Calculated properties

Within r²SCAN, a Mn-on-In substitution in D019 InTi3 (P63/mmc) (1 in 6) is found to have a spin polarization near the Fermi level of 7.38 %, a total spin moment ms of the cell of 3.85 Bohr magnetons and a highest spin moment of any atom of 3.855 Bohr magnetons.
Within rVV10, a neutral Zn vacancy in LiZnCl3 (C2/m) (30-atom cell) is found to have a computed largest Eg near the Fermi energy of 3.046 eV and a computed E_gap (HOMO-LUMO) of 0.641 eV.
Within PBEsol, BaPtAl2 (R3m) is found to have an incompressibility of 62 GPa.
A neutral O self-interstitial in MgNiO3 (R-3) (40-atom cell) was studied in HSE06, where its computed largest Eg near the Fermi energy equals 2.611 eV and its computed E_gap (HOMO-LUMO) equals 2.611 eV.
A Zn-on-Ga substitution in Cu2GaGeLa (I4mm) (1 in 5) was studied in r²SCAN, where its density of electronic states g(E) within roughly 0.4 eV on either side of the Fermi level equals 0.385 states/eV per atom.
Within EAM (force field), the (11-20) surface of TiAuAl (P-6m2) (4.3 Å film) is found to have a surface formation energy of 0.93 J m⁻².
Within r²SCAN, Co3Si (Cmcm) is found to have a net spin moment of 0.85 μ_B/atom.
Ti substituting for In (6-fold site) in MgCdIn4O8 (C2/m) (1 in 8) was studied in r²SCAN, where its substitution energy equals -3.38 eV.
AuI3Na (C2/m) was studied in r²SCAN, where its unit cell dimension a equals 12.11 Å, its cell length b equals 8.285 Å, its c lattice constant equals 7.965 Å, its ρ_calc equals 5.346 g/cm^3, its avg. NN distance rNN equals 2.751 Å and its angle between the a and c axes of the conventional cell equals 111.0 °.
Within r²SCAN, a Cd-on-Ga substitution in AgCu2GaS4 (Pmn21) (1 in 4) is found to have a unit cell dimension a of 7.602 Å, a cell length b of 6.471 Å, a c lattice constant of 6.355 Å, a doped-site bond distance d_avg, averaged over the 4 nearest neighbours of 2.510 Å and a ΔV/V (per-atom volumes) of 1.495 %.
Within MVS, the (101) facet of RhTa (P4/mmm) (13.7 Å film) is found to have a vacuum work function of 4.45 eV.
Within PBEsol, In2N4ScY (P21/m) is found to have a Hill shear modulus of 104.8 GPa, a Hill Young's modulus EH of 263.6 GPa, a Poisson's ratio (Voigt–Reuss–Hill average) of 0.258, a longitudinal wave velocity of the polycrystalline aggregate of 6.828 km s⁻¹ and a transverse sound velocity vt of the polycrystalline aggregate of 3.901 km s⁻¹.